1. ScInN₂ (C2/m): GGA-PBEsol shear modulus (Hill average) 115.0 GPa, Young's modulus (Hill average) 288.4 GPa, Poisson's ratio (Hill average) 0.254, longitudinal speed of sound in a polycrystal 7.279 km/s, transverse speed of sound in a polycrystal 4.181 km/s
2. Ti₂Mo₂Se₅Te₃ (P3m1), +2% equibiaxial strain in (0001): r²SCAN+rVV10 lowest optical phonon at the zone centre (negative if imaginary) 13.55 cm⁻¹
3. Ca₂Rh₃Ni (R-3m), +2% uniaxial deformation along [1-100], cell otherwise fixed: GGA-PBEsol (remark: without LO-TO splitting) top optical phonon 255 cm⁻¹
4. RhAsSe (P2₁3), +1.5% equibiaxial strain in (111): r²SCAN (remark: without LO-TO splitting) top optical phonon 269 cm⁻¹
5. CsZnSbCl₆ (P312): LDA (remark: doubtful: it includes the strain energy of another functional's geometry) energy of formation -1.37 eV per atom
6. Sc₂InGaN₄ (Cmmm): HSE06 (remark: doubtful: it includes the strain energy of another functional's geometry) energy of formation -0.97 eV per atom
7. Lu₂BiPO₆ (R3m): r²SCAN density 6.887 g/cm³, mean distance to the nearest neighbour 1.926 Å, lattice constant a 6.011 Å, lattice constant c 15.86 Å, mean distance from the P site to its 3 nearest neighbours 1.657 Å
8. Rb₂KTeH (P4/mmm), +3% uniaxial deformation along [100], cell otherwise fixed: SG4 lowest optical phonon at the zone centre (negative if imaginary) 31.69 cm⁻¹, mean electronic relative permittivity 4.024, long-wavelength refractive index (mean over directions) 2.006